Computed values

| formula | space group | system | theory | remark | formation energy [eV] |
|---|---|---|---|---|---|
| Y₈GeSe₃S₃ | R3̄m, no. 166 | neutral S vacancy defect, pure-element reservoirs, 30-atom supercell | PET-OMat-S (machine-learned potential) | - | 4.3 |
| Hg₃CdSe₂Te₂ | R3m, no. 160 | neutral Hg vacancy defect (next to 1 Se and 3 Te), pure-element reservoirs, 32-atom supercell | r2SCAN+D3(BJ) | doubtful: it includes the strain energy of another functional's geometry | 1.4 |
| La2NiZnO6 | C2/m | neutral La vacancy, 40-atom cell, from the pure elements | DFT-r2SCAN | - | 13.6 |
| Au₂MgO₄ | C2/c, no. 15 | neutral Au-on-Mg antisite defect, pure-element reservoirs, 28-atom supercell | DFT-HSE06 | - | 6.6 |
| Sn₃Pb₃S₄Se₂ | P3m1, no. 156 | neutral Pb vacancy defect (site 1 of 3), pure-element reservoirs, 36-atom supercell | DFT-PBEsol | - | 1.3 |
| SnLa₄SbSe₂ | P2/m, no. 10 | neutral Sb vacancy defect, pure-element reservoirs, 32-atom supercell | DFT-PBEsol | - | 3.3 |
| In₂ScYN₄ | C2/m, no. 12 | neutral Sc-on-In antisite defect (site 2 of 2), pure-element reservoirs, 32-atom supercell | PET-OMAD-S (machine-learned potential) | - | -4.2 |
| SrAs₂S₄ | P1, no. 1 | neutral interstitial Cu atom, pure-element reservoirs, 35-atom supercell | AM05 | doubtful: it includes the strain energy of another functional's geometry | 0.3 |
| Ni₇PdPt₃ | P1, no. 1 | neutral Ni-on-Pt antisite defect (site 1 of 3), pure-element reservoirs, 33-atom supercell | DFT-PBEsol | - | 0.3 |
| CuAu₁₄Ge | Amm2, no. 38 | neutral Au vacancy defect (site 3 of 7), pure-element reservoirs, 32-atom supercell | DFT-r2SCAN | - | 0.2 |
| AuIr₃Ca₂Ge₄ | P4̄m2, no. 115 | neutral Au vacancy defect, pure-element reservoirs, 40-atom supercell | DFT-PBEsol | - | 0.1 |
| InLa₂MgN | P4/mmm, no. 123 | neutral In self-interstitial, pure-element reservoirs, 30-atom supercell | DFT-PBEsol | - | 2.3 |
| ordered Sn₀.₅Ge₀.₅ | R3m, no. 160 | neutral Sn vacancy defect (site 4 of 7), 42-atom supercell, Sn-rich conditions | DFT-HSE06 | doubtful: it includes the strain energy of another functional's geometry | 1.5 |
| spinel SnGe₂N₄ | - | neutral Sn vacancy defect, pure-element reservoirs, 28-atom supercell | DFT (LDA) | doubtful: it includes the strain energy of another functional's geometry | 7.9 |
| IrPd3Ni4Si8 | Cm | neutral C interstitial, 32-atom cell, from the pure elements | r2SCAN+rVV10 | - | 2.5 |
| Ru4Rh3 | P63/m | neutral Rh vacancy, 28-atom cell, Ru-rich | DFT-PBEsol | - | 2.3 |